| formula | symmetry | case | functional | remark | result |
|---|---|---|---|---|---|
| zirconium titanium oxide ZrTiO₄ | Cm | (001)-plane biaxial strain: +2% | DFT (LDA) | - | hole mass (harmonic mean over directions) 1.517 m_e |
| Cl₃P | P6₃ | - | r²SCAN+D3(BJ) | doubtful | hole mass (harmonic mean over directions) 2.905 m_e |
| scandium lead tantalum oxide ScPb₂TaO₆ | Pmm2 | (001)-plane biaxial strain: +2% | DFT-PBEsol | - | hole mass (harmonic mean over directions) 0.706 m_e; energy relative to the unstrained cell 9.178 meV/atom; mean in-plane stress, positive in tension 5.511 GPa |
| tantalum oxide Ta₂O₅ | Cmmm | +3% [100] uniaxial strain, lateral dimensions fixed | PW91 | - | hole mass (harmonic mean over directions) 2.286 m_e |
| tungsten molybdenum oxide WMoO₄ | P-3m1 | - | DFT (LDA) | - | hole mass (harmonic mean over directions) 0.512 m_e |
| Cl₅INa₆ | Cmmm | (001)-plane biaxial strain: +0.5% | DFT-PBE | doubtful | hole mass (harmonic mean over directions) 1.299 m_e |
| lanthanum yttrium aluminum oxide LaYAl₂O₆ | R32 | - | DFT-r2SCAN | doubtful | hole mass (harmonic mean over directions) 1.024 m_e |
| Al₃As₂P | I-4m2 | lattice parameters set to Ga₃PAs₂ values | DFT-r2SCAN | - | hole mass (harmonic mean over directions) 0.298 m_e |
| magnesium zinc oxide Mg₃Zn₅O₈ | Imm2 | +1.5% equibiaxial strain in (010), other strain components zero | DFT (LDA) | - | hole mass (harmonic mean over directions) 0.807 m_e |
| SnSi3O8 | C2 | at 10 GPa | DFT-PBEsol | - | hole mass (harmonic mean over directions) 2.003 m_e |
| lead bismuth tantalum oxide Pb₂BiTaO₆ | Pmm2 | - | DFT (LDA) | - | hole mass (harmonic mean over directions) 1.396 m_e |
| In2AlP2Sb | Imm2 | +2% uniaxial strain along [001] | DFT-PBEsol | doubtful: the gap is so narrow that the bands may be inverted | hole mass (harmonic mean over directions) 0.075 m_e |